First-principles data

Compound	Space group	Method	Density of electronic states at ε_F [per eV per atom]
tetragonal Sc3Au5	P4/mmm	r2SCAN	0.45
tetragonal TaAuAl	P4/nmm	r2SCAN	0.44